First-principles data

Calculations on an O atom (bonded to 1 In, 1 Ga and 2 Zn at 1.89 to 2.37 Å) in non-crystalline InGaZnO₄ formed by cooling at 270 kelvin per picosecond (quenched, defect-free, sample ID 5) with LAK on r²SCAN geometries (remark: such values missed their lab check; a learned potential made the glass; the sign means little, as η is near 1) yield a NQCC C_Q for ¹⁷O of -1.52 MHz.